{"formula": "orthorhombic CuHgPS4", "sg": "Pna21", "xc": "NEVPT2", "Co²⁺ ⁴A_2 → ⁴T_1(F) transition energy [eV]": 0.83, "d–d excitation energy to the ⁴T_1(P) state of Co(II) [eV]": 2.39}
{"formula": "Ca2Zr3O8", "sg": "C2/m", "case": "(001) surface", "xc": "DFT (r2SCAN)", "r2SCAN molecular adsorption energy of H2 [eV]": -0.09}